Simulation summary

a-InGaZnO (In:Ga:Zn = 4:1:1), O atom (bonded to 3 In and 1 Ga; 2.52 Å from the defect) at interstitial H (charge -1; as a hydroxyl; nearest metals Zn at 2.3 Å, In at 2.6 Å, In at 2.6 Å, Zn at 2.9 Å and In at 3.0 Å)
functional: r2SCAN
remark: not checked against measurements; a learned potential made the glass; it may ionize in a larger cell; metals trap two of the electrons, and in HSE06 such forms are almost never as stable as charge +1; without the cell's charged background, about 0.2 eV higher per unit of positive charge; with the core hole its sign may differ
initial-state O 1s core-level binding energy shift relative to the O average in the defect-free film: 0.47 eV
initial-state ΔBE(O 1s) vs. the same atom without the defect: -0.04 eV

pyridine adsorbed on fluorinated bixbyite In2O3(111), with 10.1 F per nm², non-dissociative adsorption, θ = 0.56 nm⁻²
functional: r²SCAN+rVV10
remark: one of several forms of this termination
surface deformation energy: 0.40 eV
E_def(adsorbate): 0.03 eV
interaction term of the adsorption energy, with adsorbate and surface in their deformed geometries: -2.15 eV
non-local dispersion part of the adsorption energy: -0.34 eV

Al7BN8 (space group Cm), W on B's site, an ordered alloy
functional: HSE06
ZPL energy for electron capture by the +2 charge state: 3.09 eV
Franck–Condon shift for electron capture at charge +2: 0.82 eV
mean phonon energy Eph for capture of an electron by the +2 charge state: 95 meV
Huang–Rhys factor S (lower bound, electron capture, q = +2): 8.6
classical CC-diagram barrier to nonradiative electron trapping by a defect of charge +2: 1.58 eV
photoluminescence peak energy for radiative recombination of a conduction-band electron with the defect in charge state +2: 2.28 eV

HCHO* dissociation to CH₂* and O* on the Rh(111) surface at a Cp precoverage of 1.9 nm⁻², supercell area of 1.57 nm²
functional: rev-vdW-DF2
remark: not checked against measurements
reaction energy at infinite separation of the adsorbed species: -0.25 eV

CuCl₂ (001) surface, reaction Cu* + 2 Cl* + Htfac(g) → Cu vacancy + CuCl(tfac)(g) + HCl(g) (tfac = trifluoroacetylacetonate) at a top Cu atom (originally bonded to 4 Cl), 1.67 nm² supercell
functional: HSE06-D3(BJ)//r²SCAN+rVV10
remark: r2SCAN+rVV10 missed its lab check on which materials etch; a lower magnetic state may exist; its electronic state is in doubt
overall reaction energy, normalised to the number of atoms removed: 3.35 eV

a single Ge adatom on Si(100)-(2×1), with one H on each dimer atom
functional: PBEsol
remark: not checked against measurements
adatom adsorption energy, E_ads = E(slab+atom) − E(slab) − E(atom): -2.709 eV

(0001) face of hexagonal-phase La₂O₃ after hydroxylation, with OH at an areal density of 10.0 nm⁻², surface O atom (bonded to H and 2 La; accepting an H bond from O; level with the adsorbate-free surface's top heavy atom) beside the adsorbed product of the step O-H* + O-AlEt2* → (O)2AlEt* + C2H6 (earlier: AlEt3 monomer binds at O-H and loses Et as C2H6), θ = 0.83 nm⁻²
functional: r²SCAN on r²SCAN+rVV10 geometries
remark: one of several forms of this termination; the surface is metastable, as it has a lower form; the product may have lower forms
initial-state Bader charge of O (no core hole): -1.34 e

tetragonal SrTiO3 (space group I4/mcm), Cr on Ti's site, charge 0, spin 1, about C1 symmetry, nucleus: O with 1 Ti at 1.92 Å, 1 Cr at 1.96 Å and 2 Sr at 2.68 to 2.69 Å, 1.96 Å from the atom with the most spin
functional: PBEsol on HSE06 geometries
remark: some of the distortion may be the host's own
isotropic ¹⁷O hyperfine constant A_iso: 1.87 MHz
uniaxial hyperfine constant b of the oxygen-17 nucleus (A∥ = a + 2b): 1.86 MHz
¹⁷O nuclear quadrupole coupling e²Qq/h: -2.54 MHz
atomic spin population (Voronoi partitioning): 0.036 electrons

adsorbate-free Cu (110) facet, surface Cu atom (bonded to 11 Cu, and to Zn of the adsorbate; 1.1 Å below the adsorbate-free surface's top heavy atom) beside the adsorbed product of the step ZnEt2 → ZnEt* + Et*, θ = 0.93 nm⁻²
functional: r²SCAN+rVV10
remark: the product may have lower forms
shortest Cu-Cu bond distance: 2.48 Å
d_max(Cu–Cu): 2.55 Å
bond length between surface Cu and adsorbate Zn: 2.45 Å

monoclinic HfO₂ (space group P2₁/c), Nb substitutional on Hf next to a Sn substitutional on Hf (Nb_Hf–Sn_Hf), charge 0, spin 1/2, about C1 symmetry, nucleus: O with 1 Nb at 1.98 Å, 1 Hf at 2.09 Å and 1 Sn at 2.12 Å, 1.98 Å from the atom with the most spin
functional: HSE06
isotropic ¹⁷O hyperfine constant A_iso: 4.33 MHz
uniaxial hyperfine constant b of the oxygen-17 nucleus (A∥ = a + 2b): 1.71 MHz
atomic spin population (Voronoi partitioning): 0.017 electrons
spin-up minus spin-down s occupation in the atom's PAW sphere: -0.001 electrons
spin-up minus spin-down p occupation in the atom's PAW sphere: -0.012 electrons

chlorine substituting for oxygen in amorphous gallium zinc oxide with Ga:Zn = 5:1, at the position of a host O atom formerly bound to Ga (1.79 Å), Ga (1.88 Å) and Ga (1.91 Å)
functional: HSE06
remark: a learned potential made the glass; not checked against measurements; one site in one model; the ion has left its site, so it's more like an interstitial near a neutral vacancy
trap depth Ec − Et (+1/−1): 0.71 eV

H loss from Si₂H₆* to give SiH₃SiH₂* and H* on the Si-terminated (112) facet of tetragonal-phase MoSi₂ already carrying 6.5 Br adatoms per nm², supercell area of 1.24 nm²
functional: rev-vdW-DF2
remark: this method missed its lab check on clean surfaces' barriers; the surface itself rearranges; the layer has a lower arrangement that the search missed
reaction barrier measured from the adsorbed reactant: 0.91 eV